First-principles data

## gaseous ZrCpF, name: (cyclopentadienyl)fluorozirconium
B2GP-PLYP-D3(BJ)//ωB97X-D3(BJ) results
remark: not checked against measurements
vertical ionization energy: 6.14 eV
adiabatic ionisation energy: 6.09 eV
vertical first electron affinity: 0.45 eV

## gaseous CCl2I2⁺, doublet, rearranged, cation of: dichlorodiiodomethane
ωB97X-D3(BJ) results
shortest C–Cl distance: 1.716 Å
shortest C–I distance: 2.149 Å